Calculated properties

1. gaseous BCl(OH), name: chloro(hydroxo)boron: binary-encounter-Bethe (BEB) theory on Hartree-Fock orbitals with an ωB97M-V threshold (remark: this method missed its lab check) maximum of the total ionization cross section σ_ion(E) for electron collisions 6.55 Å²
2. gaseous Te(SiH3)2, name: bis(silyl)tellurium: binary-encounter-Bethe (BEB) theory on G0W0 levels//ωB97X-D3(BJ) (remark: this method missed its lab check) maximum of the total ionization cross section σ_ion(E) for electron collisions 15.3 Å²
3. gaseous AsEt, name: ethylarsenic: binary-encounter-Bethe (BEB) theory on Hartree-Fock orbitals with an ωB97M-V threshold (remark: this method missed its lab check) maximum of the total ionization cross section σ_ion(E) for electron collisions 9.90 Å²
4. gaseous W(CO)5(PMe3), name: pentacarbonyl(trimethylphosphine)tungsten: binary-encounter-Bethe (BEB) theory on G0W0 levels//ωB97X-D3(BJ) (remark: not checked against measurements) maximum of the total ionization cross section σ_ion(E) for electron collisions 34.9 Å², electron ionization (EI) cross-section peak energy 78 eV
5. gaseous AlMe3(SMe2), name: (dimethyl sulfide)trimethylaluminium: binary-encounter-Bethe (BEB) theory on G0W0 levels//ωB97X-D3(BJ) (remark: this method missed its lab check) maximum of the total ionization cross section σ_ion(E) for electron collisions 23.8 Å²
6. gaseous NF2Br, name: bromodifluoroamine: binary-encounter-Bethe (BEB) theory on Hartree-Fock orbitals with an ωB97M-V threshold (remark: this method missed its lab check) maximum of the total ionization cross section σ_ion(E) for electron collisions 6.86 Å²
7. gaseous RuBr4, name: ruthenium tetrabromide: binary-encounter-Bethe (BEB) theory on G0W0 levels//ωB97X-D3(BJ) (remark: not checked against measurements) maximum of the total ionization cross section σ_ion(E) for electron collisions 22.6 Å², electron ionization (EI) cross-section peak energy 64 eV
8. gaseous V(SiMe3)Cl3, name: trichloro(trimethylsilyl)vanadium: binary-encounter-Bethe (BEB) theory on G0W0 levels//ωB97X-D3(BJ) (remark: not checked against measurements) maximum of the total ionization cross section σ_ion(E) for electron collisions 27.0 Å², electron ionization (EI) cross-section peak energy 70 eV
9. gaseous SeHI, name: hydridoiodoselenium: binary-encounter-Bethe (BEB) theory on G0W0 levels//ωB97X-D3(BJ) (remark: this method missed its lab check) maximum of the total ionization cross section σ_ion(E) for electron collisions 10.6 Å²
10. gaseous Bi(NMe2)3, name: tris(dimethylamido)bismuth: binary-encounter-Bethe (BEB) theory on G0W0 levels//ωB97X-D3(BJ) (remark: this method missed its lab check) maximum of the total ionization cross section σ_ion(E) for electron collisions 31.9 Å²
11. gaseous Pd(O2CH)2, name: bis(formato)palladium: binary-encounter-Bethe (BEB) theory on G0W0 levels//ωB97X-D3(BJ) (remark: not checked against measurements) maximum of the total ionization cross section σ_ion(E) for electron collisions 15.8 Å², electron ionization (EI) cross-section peak energy 92 eV
12. gaseous Pt(CO)3(PMe3), name: tricarbonyl(trimethylphosphine)platinum: binary-encounter-Bethe (BEB) theory on Hartree-Fock orbitals with an ωB97M-V threshold (remark: not checked against measurements) maximum of the total ionization cross section σ_ion(E) for electron collisions 24.9 Å², electron ionization (EI) cross-section peak energy 82 eV